r²SCAN gives Ge7S5Se2 [C2/m, no. 12] a crystal density of 4.793 g/cm³, an average nearest-neighbor distance of 2.659 angstrom, a cell parameter a of 16.86 angstrom, a length of lattice vector b of 3.864 angstrom, a length of lattice vector c of 9.483 angstrom and a lattice parameter β (conventional cell) of 112.0 degrees.
MACE-MPA-0 (machine-learned potential) predicts that V3Al2 [P4/mbm] (at 10 GPa) has an atomic volume of 13.7 A^3/atom.
r²SCAN gives GaSiGe2C3N [Pm] an E_f of -0.06 eV atom⁻¹.
PBEsol+DMFT predicts that ZrCoNi2Al4 [P4/mmm, no. 123] has a maximum long-time d-shell magnetic moment in the paramagnetic phase of 0.479 μB, a largest unscreened (instantaneous) d-shell local moment of 1.544 μB and a m*/m_band of 1.348.
GGA-PBEsol predicts that Ta2HfSiC4 [P3m1, no. 156] has an atomic volume of 13.3 A^3/atom.
HSE predicts that Cu3NbSe3Te [R3m, no. 160] has an E_f of -0.61 eV atom⁻¹.
GGA-PBEsol predicts that sodium yttrium oxide [I41/amd, no. 141] has a calculated band gap E_g of 4.29 eV.
GFN1-xTB (tight binding) predicts that HfSi3C4 [Amm2, no. 38] has a Debye temperature (elastic) of 547.8 K.
LDA gives C6I6 [P21/c] (-2.25% biaxial strain in the (001) plane, other dimensions held) a directionally averaged hole effective mass (harmonic mean) of 1.472 mₑ.
PET-OMat-S (machine-learned potential) gives TiNi5 [Cmmm, no. 65] a bulk modulus B of 193 GPa.
r²SCAN predicts that B4P3As [R3m, no. 160] has an effective mass of electrons of 0.30 mₑ.
HSE gives WNiCoCu [F-43m] (on the lattice of WRhCoCu) a calculated band gap E_g of 0.00 eV.